Computed values

[DFT-PBEsol] RuRhAl2 (space group P4/mmm, #123), (110) slab, 8.4 Å thick: surface energy = 2.46 J/m2
[DFT (LDA)] HfCl4 (space group P2/c, #13) (remark: doubtful: it includes the strain energy of another functional's geometry): formation energy = -2.01 eV/atom [experiment: formation enthalpy -237 kcal/mol (298 K)]